Simulation summary

- Ru2CoNi2Al3 (R3m, rhombohedral), uniaxially strained by +1% along [1-100]: HSEsol calculated band gap Eg 0.00 eV
- Li2BaSnSTeSe2 (Cm, monoclinic): r²SCAN formation energy per atom -1.31 eV atom⁻¹
- Rb2Na2Cu2SbP (Pm, monoclinic): PET-MAD-S 1.6+D3(BJ) (machine-learned potential) (remark: doubtful) volume per atom 25.5 Å³ per atom
- K2MoF6 (P-3m1, trigonal): vdW-DF2 magnetization M 0.22 μB per atom